tetragonal Sn2PtFeNb2 (space group I-42d), Vac_Nb^{0} defect, 24-atom cell, from the pure elements; PET-OMat-S (machine-learned potential); energy of formation: 2.29 eV
tetragonal MoV8 (100) surface (space group I4/mmm), 8.9 Å film; HISS; electron work function: 3.58 eV
rhombohedral Cd4NaAs3 (11-20) surface (space group R-3m), 8.9 Å film; r²SCAN; ionization energy: 4.58 eV
tetragonal Rh2MgCa2 (100) surface (space group P4/mbm), 10.4 Å film; DFT-LDA; electronic DOS in a window of about ±0.2 eV centered on the Fermi energy: 0.499 states/eV per atom
tetragonal Ru2Ti3 (110) surface (space group P4/mmm), 6.5 Å film; HSE (remark: doubtful: it includes the strain energy of another functional's geometry); γ_surf: 2.69 J/m^2
tetragonal InIr2Ti (space group I4/mmm), N_i^{0} defect, 32-atom cell, from the pure elements; GGA-PBEsol; energy of formation: 1.53 eV
tetragonal SnIn2AgAu2 (space group P-4m2), Bi_Sn defect, 1 in 4; HSE; substitution energy: 0.20 eV
monoclinic ordered Ta0.5Nb0.5Co (space group P21/m); r²SCAN; smallest interatomic separation: 2.523 Å
triclinic PbCuF6 (space group P-1), Au_Cu defect, 1 in 4; PBEsol+U (remark: doubtful: the run may have ended in a false, metastable or unconverged electronic or spin state); total spin magnetic moment of the cell: 2 Bohr magnetons
monoclinic ordered Zr0.5Ti0.5Se2 (space group P2/m), Na_Ti defect, 25% Na; rVV10; electronic DOS in a window of about ±0.4 eV centered on the Fermi energy: 0.446 states/eV per atom
orthorhombic Pd3S (space group Cmcm), Ag_Pd defect (9-fold site), 1 in 24; BEEF-vdW; electronic DOS in a window of about ±0.4 eV centered on the Fermi energy: 0.513 states/eV per atom
rhombohedral AuBa2O2Cl (space group R-3m); mBEEF; calculated widest band gap in the vicinity of the Fermi level: 2.908 eV; calculated electronic gap between occupied and empty levels: 2.908 eV
tetragonal Cs2TeCl4I2 (space group I4/mmm), Vac_Te^{0} defect, 36-atom cell; HSE; calculated widest band gap in the vicinity of the Fermi level: 1.554 eV; calculated electronic gap between occupied and empty levels: 1.554 eV; total spin magnetic moment of the cell: 4 Bohr magnetons; maximum site-projected spin moment: 0.783 Bohr magnetons
hexagonal GaZr4PN2 (11-20) surface (space group P-6m2), 8.3 Å film; r²SCAN; electron work function: 3.08 eV
CaCoOS (space group Cmc21), neutral Co interstitial, 32-atom cell; r²SCAN; maximum host-atom displacement Δr_max: 0.255 Å
hexagonal Ni3C (nickel carbide) (space group P6322), (11-20) facet, 11.3 Å film; GAM; electronic DOS in a window of about ±0.2 eV centered on the Fermi energy: 0.661 states/eV per atom
hexagonal AlV3Nb2 (space group P63/mmc), Ti_Nb defect, 1 in 12; PET-OMat-S (machine-learned potential); substitution energy: 0.18 eV
tetragonal AgLaMgSi2 (space group I-4m2), Vac_Ag^{0} defect, 25-atom cell; r²SCAN; electronic DOS in a window of about ±0.4 eV centered on the Fermi energy: 0.346 states/eV per atom
tetragonal ordered NbW0.2Mo0.8 (101) surface (space group P4/mmm), 6.3 Å film; PET-OMAD-S (machine-learned potential); γ_surf: 3.19 J/m^2
L12 Rh3Ti, Y_Rh defect, 1 in 24; r²SCAN+SOC (remark: doubtful: it includes the strain energy of another functional's geometry); substitution energy: 1.01 eV
Al8PAs7 (space group R3), neutral As-on-Al antisite (site 4 of 4), 64-atom cell, from the pure elements; HSE (remark: doubtful: it includes the strain energy of another functional's geometry); energy of formation: 1.84 eV
stannite-type copper zinc tin sulfide, Fe_Zn defect, 1 in 4; GGA-PBEsol; substitution energy: 1.00 eV
thortveitite (scandium disilicate); PBE0-1/3; calculated widest band gap in the vicinity of the Fermi level: 8.143 eV; calculated electronic gap between occupied and empty levels: 8.143 eV
Sc5PdNi4 (space group P4/mmm), (110) surface, 4.5 Å film; AM05; electron work function: 2.62 eV
tetragonal Nb2Ta (001) surface (space group I4/mmm), 4.9 Å film; MACE-MPA-0 (machine-learned potential); γ_surf: 2.24 J/m^2
monoclinic V2PtSe6 (space group C2/m), 2D sheet, 2 layers; r²SCAN+D3(BJ); cleavage energy E_cl: 0.50 J/m^2
Cu4Co, (0001) thin film, about 10 Å thick ({111} on the underlying cubic axes), with Ru for the outermost Cu; GGA-PBEsol; calculated band gap E_g: 0.00 eV
A15 AuZr3; r²SCAN; ρ_calc: 9.342 g/cc; average nearest-neighbor distance ⟨d_NN⟩: 2.836 Å; a: 5.510 Å; average nearest-neighbor distance around Zr (CN = 14): 3.202 Å; vs lab value: a = 5.482 Å (A15)
monoclinic Zn2SiF8 (space group C2/m); HSE; volume per atom: 11.1 A^3/atom
orthorhombic Al3As2Sb (100) surface (space group Pmn21), 12.4 Å film; HSE; CBM depth below vacuum: 4.08 eV
orthorhombic TaYN2O (space group Pmc21); r²SCAN; a: 3.664 Å; lattice constant b: 6.147 Å; length of lattice vector c: 5.783 Å
orthorhombic Ag3W5 (100) surface (space group Immm), 8.3 Å film; HSE (remark: doubtful: it includes the strain energy of another functional's geometry); γ_surf: 2.59 J/m^2